Simulation summary

Compound	Space group	System	lab value	Method	Result
wurtzite aluminum phosphide	P63mc, no. 186	-	AlP (phase not stated): smallest direct gap 3.62 eV (77 K)	HSE06	calculated smallest direct gap 3.278 eV
NaLaTi2Se6	P4/mmm, no. 123	-	-	PBE	volume 25.1 Å³ per atom
Sr2TiGeO6	Fm-3m	-	-	MACE-MPA-0 (machine-learned potential)	lowest optical phonon at the zone centre (negative if imaginary) 32.43 cm⁻¹
silicon carbide (SiC)	P-6m2, no. 187	ε_[1-100] = -2%, uniaxial	unstrained SiC (α, wurtzite, P63mc): electron mass 0.6 m_e	r2SCAN+rVV10	electron effective mass 0.42 electron masses
WMoTe4	-	2D sheet	-	HSE06@PBE	ionization energy 4.88 eV
BiSbTe2	P3m1, no. 156	-1.2% (0001) biaxial strain	-	PBE+D3	volume 33.3 Å³ per atom
TaWSe4	P-3m1, no. 164	ε_[1-100] = -1.6%, uniaxial	unstrained W0.50Ta0.50Se2 (alloy, CdCl2 type, R-3m): density 8.999 g/cm³ (powder, X-ray density)	PBE+D3(BJ)	lattice constant a 3.317 Å; lattice constant c 25.45 Å; density 9.229 g/cm³; mean distance to the nearest neighbour 2.553 Å; shortest distance from W to its first shell of neighbours 2.537 Å; longest distance from W to its first shell of neighbours 2.550 Å
Ge2SSe	-	2D sheet	-	PBE0@PBE	ionization energy 4.77 eV
Co6PtNi	P-6m2, no. 187	ε_[11-20] = +1%, uniaxial	-	EAM (force field)	volume 11.4 Å³ per atom
vacancy-ordered double perovskite Cs2PdCl6	Fm-3m	-	-	revPBE	electron effective mass 1.19 electron masses
GaBP2	P-6m2, no. 187	-	-	rev-vdW-DF2	lattice constant a 3.617 Å; lattice constant c 7.215 Å; density 2.894 g/cm³; mean distance to the nearest neighbour 2.088 Å
GeSi5	P3m1	at 4 GPa	-	LDA	calculated smallest direct gap 1.457 eV